| Formula | Symmetry | Method | Enthalpy of formation [eV per atom] |
|---|---|---|---|
| LaScAl2O6 | C2/c | DFT-PBE | -3.28 |
| Gd2Re2Si2C | C2/m, No. 12 | DFT (r2SCAN) | -0.65 |